Within HSE06, the (01-12) surface of Sr4RuO6 (No. 167) (O termination above 2 Sr, from the bulk band edges) is found to have an electron affinity of 1.99 eV.
Within r2SCAN, the (110) surface of CuAlGeSe4 (No. 82) (half a layer of AlSe2 termination above Se, from the bulk band edges) is found to have an electron affinity of 4.55 eV.
Within HSE06, the (10-4) surface of KYGeS4 (P21) (ending in K (out of K2Y2) over S, half a plane of K2Y2, Ge, 3 S, S, 3 S, Ge, KY2 (out of K2Y2) and Ge, from the bulk band edges) is found to have an electron affinity of 1.14 eV.
Within HSE06, the (0001) surface of MgAl2Se4 (No. 166) (Se termination above Al, from the bulk band edges) is found to have an electron affinity of 3.36 eV.
The (101) surface of MgInBr3 (No. 62) (In termination above Br, In, 2 Br and Mg, from the bulk band edges) was studied in r²SCAN+rVV10, where its electron affinity equals 2.89 eV.
Within HSE06, the (0001) surface of Bi6SnTe10 (No. 166) (Te termination above Bi, Te, Bi, Te, Te, Bi, Te and Sn, from the bulk band edges) is found to have an electron affinity of 4.40 eV.
The (01-15) surface of delafossite CuInO2 (No. 166) (half a layer of InO2 termination above Cu, from the bulk band edges) was studied in r2SCAN, where its electron affinity equals 4.84 eV.
Within r2SCAN, the (001) surface of ordered BeTe0.6Se0.4 (No. 119) (half a layer of Be termination above Se, Be and Te, from the bulk band edges) is found to have an electron affinity of 3.06 eV.
Within HSE06, the (010) surface of Sr16Cu8O23 (No. 2) (O (out of SrO) termination above Cu, Sr (out of SrO), O (out of SrO), O, Sr, O, Sr (out of SrO) and Cu, from the bulk band edges) is found to have an electron affinity of 2.39 eV.
The (100) surface of SrSmCuS3 (No. 62) (S termination above Sm and S, from the bulk band edges) was studied in r2SCAN (remark: 4f levels left out), where its electron affinity equals 3.82 eV.
Within HSE06, the (01-12) surface of Mg5Ni3O8 (No. 166) (Mg3NiO4 termination above Mg2Ni2O4, from the bulk band edges) is found to have an electron affinity of 0.36 eV.
The (010) surface of AgMgGaSe3 (Cm) (ending in AgMgGaSe3 over AgMgGaSe3, from the bulk band edges) was studied in HSE06, where its electron affinity equals 4.40 eV.
The (10-2) surface of Sr3W2O9 (No. 15) (O termination above O and O, from the bulk band edges) was studied in HSE06, where its electron affinity equals 3.47 eV.
The (100) surface of Sr2VO4Cl (Pbcm) (ending in Cl over Sr, from the bulk band edges) was studied in r2SCAN, where its electron affinity equals 2.83 eV.
Within r²SCAN+rVV10, the (110) surface of ordered AgAlTe1.5S0.5 (No. 5) (S termination above Al, from the bulk band edges) is found to have an electron affinity of 3.87 eV.
The (100) surface of Zn2MnTa2O8 (No. 15) (Zn termination above O, from the bulk band edges) was studied in r²SCAN+U, where its electron affinity equals 1.80 eV.
The (111) surface of BaSrCa2Se4 (P2/m) (ending in BaSrCa2Se4 over BaSrCa2Se4, from the bulk band edges) was studied in r²SCAN+rVV10, where its electron affinity equals 2.38 eV.
The (110) surface of pseudobrookite Fe2TiO5 (2 O termination above O, from the bulk band edges) was studied in HSE06, where its electron affinity equals 3.59 eV.
The (110) surface of ordered Ge0.5Si0.5S2 (No. 82) (Ge termination above S, from the bulk band edges) was studied in r2SCAN, where its electron affinity equals 3.37 eV.
Within HSE06, the (10-4) surface of Sr2SiTe2S2 (P21/m) (ending in Sr0.5Te0.5 (out of Sr2SiTe2S2) over half a plane of Sr2SiTe2S2, Sr1.5SiTe1.5S2 (out of Sr2SiTe2S2) and Sr2SiTe2S2, from the bulk band edges) is found to have an electron affinity of 1.92 eV.
The (101) surface of SrMnAsF (No. 129) (Sr termination above MnF, from the bulk band edges) was studied in HSE06, where its electron affinity equals 1.00 eV.
The (201) surface of La5O2NS4 (No. 12) (S termination above O, from the bulk band edges) was studied in r2SCAN, where its electron affinity equals 3.28 eV.
The (100) surface of CsSbClF3 (No. 121) (half a layer of F termination above half a layer of F and Sb2Cl, from the bulk band edges) was studied in HSE06, where its electron affinity equals 1.99 eV.
Within HSE06, the (100) surface of B-Ta2O5 (O termination above Ta, from the bulk band edges) is found to have an electron affinity of 4.18 eV. In experiments on Ta2O5 (phase not stated), the electron affinity is 3.3 eV.